DFT results

| Compound | Space group | Theory | Result |
|---|---|---|---|
| Pb3(BO3)2 | C2/m | r2SCAN with spin–orbit coupling | SOC-induced valence-band spin splitting 0.00 meV; linear spin-splitting coefficient for holes 0.00 eV Å; spin splitting ΔCB 0.00 meV; SOC-induced spin-splitting parameter α (conduction band) 0.00 eV Å |
| Ba2N2Te | C2/c | r2SCAN+rVV10 | conduction-band effective mass along b 0.59 m0; effective electron mass in the a direction 1.4 m0; effective electron mass along c* 3.1 m0 |
| ZrFePt6 | P4/mmm | r2SCAN | K0 244 GPa |
| KAcTe2 | P63/mmc | r2SCAN+rVV10 | formation energy -1.75 eV atom⁻¹ |
| LiZnPS4 (lithium zinc thiophosphate) | I-4 | r2SCAN | bulk-to-shear modulus ratio 2.00; vl 4.68 km s⁻¹; transverse sound velocity 2.56 km s⁻¹; average sound velocity 2.86 km s⁻¹; characteristic Debye temperature Θ 307 K; amorphous limit of the lattice thermal conductivity 0.71 W m⁻¹ K⁻¹ |
| ZrNi4As2 | P42/mnm | r2SCAN | log-log slope of magnetic moment versus volume 5.10; inverse volume compressibility 186 GPa |
| Cr2Rh9Pd | P4/mmm | r2SCAN | magnetic moment 0.19 μ_B/atom |
| TiCuAu | I4mm | r2SCAN | magnitude of ms(Ti) with SOC 0.56 Bohr magnetons |